Within HSE06@PBE, Ta2LiKO6 (space group R3, no. 146) (+3% [0001] uniaxial strain, lateral dimensions fixed) is found to have a theoretical band gap of 4.51 eV.